Computed values

DFT-r2SCAN predicts that SrAg2TiS4 [I222] (remark: signs depend on the cell's orientation) has a piezoelectric strain coefficient (d14) of 18.3 pC/N, a piezoelectric strain coefficient (d25) of 19.4 pC/N and a piezoelectric strain coefficient (d36) of 7.2 pC/N. DFT-r2SCAN gives InGeIrO6 [P-31c] (300 K) a frequency below which heat is carried (50%) of 68 cm-1 and a frequency below which heat is carried (90%) of 136 cm-1.